Computed values

Cl on O's site in β-Ga2O3 in C2/m (threefold (two octahedral Ga neighbors) O site, charge +1) was studied in HSE06, where its minimum chlorine–gallium separation r_min equals 2.27 Å, its spring constant for stretching between chlorine and the closest gallium atom equals 5.4 eV/Å², its Cl–Ga distance (2nd to 3rd nearest Ga atoms) equals 2.38 Å and its Cl–Ga stretching force constant for the 2nd to 3rd nearest Ga atoms equals 3.1 eV/Å².